Simulation summary

At the DFT (LDA) level, Li$_\text{Tl}$[0] in TlLiNa$_{2}$Cl$_{6}$ [R3, rhombohedral] (40-atom cell, chemical potentials of the pure elements) (remark: doubtful: it includes the strain energy of another functional's geometry) shows a formation energy of 0.96 eV. According to DFT (LDA), V$_\text{Ni}$[0] in NiTi$_{2}$ZrSi$_{4}$ [Pm, monoclinic] (32-atom cell, chemical potentials of the pure elements) (remark: doubtful: it includes the strain energy of another functional's geometry) has a formation energy of 1.32 eV.